Crystal, Theory, Result
Pb hopping along Si²⁺-S(for O)-Si⁴⁺ at a rough Si(001)/SiO2 interface (across 26: Si-O-Si 159°), "r2SCAN (CP2K, relaxed, arrangements: 3, force limit: 0.02)", reaction energy ΔE for the diffusion step 0.160 eV
"C_i in the film of the a-Ti0.50(Si,Ge)0.50/Si0.5Ge0.5 contact stack (site 3, neighbors Ti ×1 and Ge ×2, sample #4)", HSE06+SOC, segregation energy relative to the bulk -1.18 eV; electron Schottky barrier shift ΔφBn -0.025 eV
"substitutional P on Si site 1 of plane 4, with 4 Si nearest neighbors, in sample 3 of an amorphous Ti0.50Si0.50 contact to Si", a tunnelling model on HSE06+SOC, log₁₀[ρc/(Ω cm²)] -9.51
"a Σ5(310) grain boundary in Cu, second form, with O in hole 3", r²SCAN, segregation energy normalized by the number of defects -1.55 eV; grain boundary excess energy 0.0500 J/m²; excess volume 0.576 Å; specific resistance AR 0.78 fΩ m²
Cl-doped Ir Σ7(123) grain boundary (small-volume substitutional site), "PET-MAD (a learned potential, grain ang: 14, relaxed ang: 10)", segregation energy normalized by the number of defects -1.65 eV; grain boundary excess energy 0.48 J/m²; excess volume 0.950 Å
amorphous Ti0.50Si0.50 contact on Si (sample 18) with C in place of the Si atom at site 12 in the film (adjacent to 8 Ti and 1 Si), "r2SCAN (our DFT code, on VASP's structure, smearing ev: 0.3)", segregation energy relative to the bulk 0.09 eV; electron Schottky barrier shift ΔφBn 0.03 eV
(10-12) GB in Ru with S and O interstitials at sites 1 and 3 respectively, "r2SCAN (our DFT code, on a learned potential's structure, cutoff ev: 500, lead ang: 30, mesh ang: 28, transmission mesh ang: 130)", specific resistance AR 0.92 fΩ m²
Σ17(530) molybdenum grain boundary, r²SCAN, grain boundary excess energy 2.066 J/m²; excess volume 0.228 Å
the insertion of InCl into H3Si-PH2, "CCSD(T) (PySCF, basis: cc-pV(T+d)Z)", energy change of the reaction 12.68 kJ/mol
"P_Ge substitutional defect with 4 Ti, 1 Ge and 2 Si neighbours in the a-Ti0.62(Si,Ge)0.38 contact layer on Si0.5Ge0.5 (site 4 of sample 1)", "HSE06 (VASP, unrelaxed, k points: 2)", segregation energy relative to the bulk -1.09 eV; electron Schottky barrier shift ΔφBn -0.045 eV
"oxygen on a monolayer of Rh on Ir(111), after 1000 L of O2 at 250 K", the mean of r2SCAN and BEEF-vdW, differential O adsorption energy at the final coverage -1.51 eV; average adsorption energy E_ads per oxygen adatom -1.73 eV
S-doped Ru (10-13) GB (interstitial site 1), "HSE06 (our DFT code, on a learned potential's structure, mesh ang: 24)", segregation energy normalized by the number of defects -0.99 eV
Σ5(310) iridium grain boundary (2-fold cell) with sulfur segregated to interstitial site 1 and nitrogen to the spacious substitutional site, r²SCAN, segregation energy normalized by the number of defects -1.49 eV; excess volume 0.874 Å
O on Ir(111), the mean of r2SCAN and BEEF-vdW, energy of adsorption of oxygen at 1/4 ML surface coverage -1.59 eV; adsorption energy of oxygen on increasing the coverage from 1/4 to 1/2 ML -1.30 eV; incremental adsorption energy of O from 1/2 to 1 ML coverage -0.33 eV; perpendicular stretch frequency ν⊥ of O adatoms at 1/4 ML 487 cm^-1; ΔE_swap of the top two layers with O adsorbed 0.00 eV/atom
"elementary diffusion step of tellurium along an O-Si⁴⁺-O linkage in amorphous SiO2 (structure C, around site 1, Si-O-Si bridging angles 109° and 131°)", "HSE06 (CP2K, on a learned potential's structure, auxiliary basis: admm-tz2p)", formation energy E_f relative to the atom in bulk crystalline Si 0.23 eV
"Se for Si in plane 3 (site 2, with 4 Si as neighbours) at a contact of amorphous Ti0.50Si0.50 on Si, sample 21", HSE06+SOC, segregation energy relative to the bulk -1.51 eV; electron Schottky barrier shift ΔφBn -0.624 eV
"Se hopping along Si⁴⁺-O-Si⁴⁺ in amorphous SiO2, model B (across 1: Si-O-Si 114°) with charge -1", HSE06, ΔEf referenced to the atom in the Si crystal and the host at the same charge q -0.83 eV; reaction energy ΔE for the diffusion step -1.20 eV; activation energy for migration 0.25 eV
"single Ga hop via Si⁰-Si²⁺-O (Si(001)/SiO2 interface, model A, entry #32, r(Si-Si) = 2.36 Å, θ(Si-O-Si) = 142°)", "HSE06 (VASP, on relaxed structures, arrangements: 3)", reaction energy ΔE for the diffusion step -1.79 eV
O on Pd(111), "r2SCAN (our DFT code, four layers)", incremental adsorption energy of O from 1/2 to 1 ML coverage 0.58 eV
"substitutional P on Si site 1 (4 Si neighbors) in layer 4 of the a-Ni0.50(Si,Ge)0.50/Si0.5Ge0.5 contact (sample 3)", r²SCAN, excess volume introduced by the dopant -1.53 Å³; energy retained once the dopant has been removed 0.0014 eV; size of the volume change retained after the dopant is taken out 0.21 Å³
oxygen on +0.6%-strained Ti_ML/Ir/Pt(111), "HSE06 (VASP, free layers: 2, layers: 4)", energy of adsorption of oxygen at 1/4 ML surface coverage -7.30 eV; ΔWF at 1/4 ML coverage 0.44 eV
"S-doped Cu Σ27(115) grain boundary (open substitutional site, 2× cell)", "r2SCAN (our DFT code, on a learned potential's structure, mesh ang: 15)", segregation energy normalized by the number of defects -0.72 eV; grain boundary excess energy 0.48 J/m²
O* on the Rh monolayer of Rh/Os/Pt(111), "RPA (VASP, free layers: 2, layers: 4)", energy of adsorption of oxygen at 1/4 ML surface coverage -1.92 eV; adsorption energy of oxygen on increasing the coverage from 1/4 to 1/2 ML -1.27 eV
"As substituting for Ge in an amorphous Ti0.50(Si,Ge)0.50 contact film on Si0.5Ge0.5 (sample 6, site 6, 5 Ti and 2 Si neighbors)", "HSE06 (VASP, unrelaxed, k points: 2)", segregation energy relative to the bulk -1.15 eV; electron Schottky barrier shift ΔφBn -0.06 eV
"Sb migration along the Si⁰-Si¹⁺-O path at the Si(110)/SiO2 interface (model A, entry 60: Si-Si bond length 2.45 Å, Si-O-Si bond angle 150°)", HSE06, activation energy for migration 1.15 eV
oxygen adsorbed on a single atomic layer of ruthenium on platinum (111) after a dose of 300 langmuir of O2 at 600 kelvin, kinetic Monte Carlo on r2SCAN (VASP), oxygen coverage 0.84 ML
"Si hopping along Si⁰-Si²⁺-O at a Si(001)/SiO2 interface, model A (entry 20: Si-Si 2.36 Å, Si-O-Si 139°)", "HSE06 (VASP, on relaxed structures, arrangements: 3, mesh: 4)", formation energy E_f relative to the atom in bulk crystalline Si 4.14 eV
Σ9(221) boundary in cobalt with fluorine substituting for the host atom at the large-volume site, "r2SCAN (our DFT code, mesh ang: 32, transmission mesh ang: 130)", specific resistance AR 1.038 fΩ m²
"O hopping along Si⁰-Si³⁺-O at a Si(111)/SiO2 interface, model E (entry 15: Si-Si 2.37 Å, Si-O-Si 124°) at -1.5% strain with charge +1", "HSE06 (CP2K, on relaxed structures, mesh: 1)", reaction energy ΔE for the diffusion step 5.90 eV
the insertion of SiF2 into H3Si-GeH3, "ωB97M-V (Psi4, def2-TZVPD, basis: jun-cc-pV(T+d)Z)", singlet–triplet splitting of the attacking species 338.14 kJ/mol
"B for Si in plane 4 (site 2, with 4 Si as neighbours) at a contact of amorphous Ti0.50Si0.50 on Si, sample 26", HSE06+SOC, segregation energy relative to the bulk -1.02 eV; electron Schottky barrier shift ΔφBn 0.632 eV
"lead jump along the O–Ge–O linkage, where germanium replaces Si⁴⁺, around site 1 in model A of the Si(111)–SiO2 interface (Si–O–Si bond angles 117° and 117°)", "HSE06 (CP2K, on a learned potential's structure, mesh: 2)", formation energy E_f relative to the atom in bulk crystalline Si 0.28 eV